DFT results

Q: What does r2SCAN meta-GGA give for Mo self-diffusion along the Σ13 (431)[-111] symmetric tilt grain boundary in bcc Mo (remark: this method missed its lab check)?
A: The Mo vacancy migration energy along [-111] is 0.93 eV, the Mo vacancy migration energy along [2-57] is 0.93 eV, the Em of the Mo self-interstitial along [-111] is 0.54 eV and the Em of the Mo self-interstitial along [2-57] is 0.54 eV.